Computed values

Compound; Case; Functional; Remark; Energy gained by binding 2 separate interstitial F atoms from 3.8 Å into a-SiO2 (positive if bound), E_F at the top of the a-InGaZnO4 valence band [eV]
missing O atom with 2 F atoms added, near the boundary of amorphous SiO2 on amorphous InGaZnO4; distance from interface 1 into the amorphous SiO2: 0.3 Å; HSE06 hybrid DFT; "one site in one model; a nearby site is lower; a lower state of another sort isn't counted; includes a wider rearrangement of the stack; not checked against measurements"; 1.86